r²SCAN on HSE06 geometries gives Sr on Hf's site next to a vacancy of O in HfZrO4 (Pc) (polar orthorhombic phase, Hf and Zr in alternate (001) planes, charge +1, spin 1/2, on the O site with 2 Hf and 1 Zr at a mean 2.11 Å, about C1 symmetry, nucleus: Hf with 7 O at 2.09 to 2.23 Å, 3.81 Å from the atom with the most spin) (remark: this charge is never the stable one; the isotropic part lacks core polarization) a Hf-177 isotropic HFCC of -12.4 MHz and a dipolar ¹⁷⁷Hf hyperfine coupling constant T (A∥ = a_iso + 2T) of 1.13 MHz.
PBEsol on HSE06 geometries predicts that W on the Hf site adjacent to an O-site vacancy in monoclinic hafnia (P2₁/c, no. 14) (charge -1, spin 3/2, on the O site with 3 Hf at a mean 2.08 Å, about C1 symmetry, nucleus: Hf with 7 O at 2.07 to 2.27 Å, 3.51 Å from the atom with the most spin) (remark: hardly checked against measurements for such a metal; the isotropic part lacks core polarization) has a Hf-177 isotropic HFCC of 5.25 MHz and a dipolar ¹⁷⁷Hf hyperfine coupling constant T (A∥ = a_iso + 2T) of 0.36 MHz.
DD-PBE0 on HSE06 geometries gives B on Si's site next to F on O's site in HfSiO4 (I41/amd) (charge +1, spin 1/2, about Cs symmetry, nucleus: Hf with 8 O at 2.10 to 2.31 Å, 4.01 Å from the atom with the most spin) (remark: the isotropic part lacks core polarization) a Hf-177 isotropic HFCC of -7.30 MHz and a dipolar ¹⁷⁷Hf hyperfine coupling constant T (A∥ = a_iso + 2T) of 0.71 MHz.